First-principles data

| compound | space group | system | method | remark | result |
|---|---|---|---|---|---|
| Be_i in amorphous Ir45Ta55 | - | geometry-optimized from the largest cavities, site average | r²SCAN | a learned potential made the glass | Be magnetic moment at the saddle point of the easiest hop 0 μ_B; shortest interatomic distance to Be at the saddle point of the minimum-barrier jump 2.17 Å |
| Be substituted at the Nb position in non-crystalline Ni60Nb40 | - | site average | r²SCAN | a learned potential made the glass | on-site magnetic moment of Be 0 μ_B; minimum interatomic distance to Be 2.42 Å |
| TiSi2 | Fddd | Be migration by the interstitial mechanism, axes a < b < c | r²SCAN | - | local magnetic moment on Be in the transition state 0 μ_B; relaxation volume at the saddle point 13.3 Å³; shortest Be–Si separation in the transition-state geometry 2.07 Å; shortest Be–Ti separation in the transition-state geometry 2.38 Å |
| Be on Mo's site in amorphous Mo2C | - | mean over sites | r²SCAN | a learned potential made the glass | on-site magnetic moment of Be 0 μ_B; minimum interatomic distance to Be 1.93 Å |